Calculations on NiIr2Ga3 in P-3m1, #164 with DFT-r2SCAN yield a ρλ figure of merit along the worst transport axis of 36.3 ×10⁻¹⁶ Ω m². Calculations on ScMo2O7F in P2/c, #13 with DFT-r2SCAN yield a formation enthalpy of -2.65 eV/atom. With DFT-r2SCAN, we obtain for Pd5Se4 in P21/c, #14 a calculated band gap of 0.00 eV. With DFT-r2SCAN, we obtain for Fe2RuPt9 in P4/mmm a mean atomic volume of 14.8 Å^3/atom.